DFT results

[DD-PBE0 on HSE06 geometries] α-aluminium oxide, complex of a substitutional Zr impurity at the Al site and a substitutional Zn impurity at the Al site, defect charge +1, electron spin 1/2, point symmetry ~C1: net spin on all the Al atoms = -0.02 electrons, net spin on all the O atoms = 1.00 electrons, net spin on all the Zn atoms = 0.02 electrons, net spin on all the Zr atoms = 0.00 electrons